tetragonal Ga2SnTe(110) (space group I-42d, tetragonal), 6.5 Å thick layer by HISS+SOC => ionization potential 4.86 eV
Ca2PbBr6, neutral bromine vacancy (next to 1 Ca and 2 Pb) in a sheet, calculated in a cell of 27 atoms by r2SCAN (remark: doubtful) => ionization potential 5.14 eV